Computed values

Calculations on Mg2Au3Zn (P4/mmm) with r2SCAN yield a volume of 16.8 Å³ per atom.
With r2SCAN, we obtain for InTiSbO6 (P-31c) an electrons per atom (filled shells, In 5s) of 0.5, a band centre from the valence band top (filled shells, In 5s) of -4.94 eV, an electrons per atom (filled shells, In 5p) of 0.7, a band centre from the valence band top (filled shells, In 5p) of -3.35 eV, an electrons per atom (filled shells, Ti 3d) of 1.9 and a band centre from the valence band top (filled shells, Ti 3d) of -2.92 eV.